Calculated properties

Q: What does r2SCAN give for Be$_{2}$SrRb$_{2}$H$_{8}$ (R-3m, rhombohedral)?
A: The mass of H$_{2}$ liberated in step 1 per unit mass of starting material is 0.71 %.

Task: estimate the r2SCAN result for BaAl2H8 (R-3m).
Answer: mass of H$_{2}$ liberated in step 1 per unit mass of starting material 1.52 %

Task: estimate the r2SCAN result for Ti$_{4}$H$_{5}$ (P-42m, tetragonal).
Answer: mass of H$_{2}$ liberated in step 1 per unit mass of starting material 0.51 %

Task: estimate the r2SCAN result for Zr$_{2}$MgH$_{6}$ (P-3m1, trigonal).
Answer: mass of H$_{2}$ liberated in step 1 per unit mass of starting material 0.95 %

Q: What does r2SCAN give for Ni$_{2}$Ca$_{3}$H$_{9}$ (P-3m1, trigonal)?
A: The mass of H$_{2}$ liberated in step 1 per unit mass of starting material is 0.41 %.